r2SCAN+rVV10//rev-vdW-DF2 gives the reaction Ir(CH2CHCH2)(CO)3* → Ir(CH2CHCH2)(CO)2* + CO* on Ir(211) precovered with 7.7 O per nm² (1.82 nm² cell) (remark: the same calculation in rev-vdW-DF2 missed its lab check on clean surfaces' barriers; an adsorbed state may be short-lived; it may split as it lands; the top lies below the separated reactants or products) a forward barrier Ea,fwd, referenced to the adsorbed reactant of -0.16 eV.

r2SCAN+rVV10//rev-vdW-DF2 predicts that the reaction Rh(EtCp)(cod)* → Rh(cyclo[CCH2CH2CHCHCH2CH2CH])(EtCp)* + H* on Rh(211) precovered with 7.9 NH per nm² (1.78 nm² cell, cod: 1,5-cyclooctadiene) (remark: the same calculation in rev-vdW-DF2 missed its lab check on clean surfaces' barriers; the slab's lower magnetic state isn't used) has a forward barrier Ea,fwd, referenced to the adsorbed reactant of 0.59 eV.

r2SCAN+rVV10//rev-vdW-DF2 predicts that the reaction Ru(cymene)(chd)* → Ru(cyclo[CH2CHCHCHCHCH])(cymene)* + H* on Ru(10-15) precovered with 0.6 cymene per nm² (1.69 nm² cell, chd: 1,3-cyclohexadiene, cymene: p-cymene) (remark: the same calculation in rev-vdW-DF2 missed its lab check on clean surfaces' barriers; an adsorbate's ring lies on the surface, and has nearly left its metal; it may split as it lands; the barrier may be far too high, as the path may not begin at the reactant's lowest pose; the layer rearranges into a higher form than its reference, and a lower one may exist; the search may have missed a lower arrangement of the layer) has a forward barrier Ea,fwd, referenced to the adsorbed reactant of 0.57 eV.